{"formula": "Ti3Cu4Si4", "sg": "Immm", "xc": "DFT (r2SCAN)", "crystallographic density Dx [g/cm3]": 5.69, "decomposition energy (negative if stable) [meV per atom]": 21, "E_coh per atom [eV/atom]": 4.85, "electronic density of states at the Fermi level N(EF) [per eV per atom]": 0.42}
{"formula": "triclinic Mn2Mo3O9F4", "sg": "P1, No. 1", "xc": "r2SCAN+U", "magnetic moment [μB per atom]": 0.0}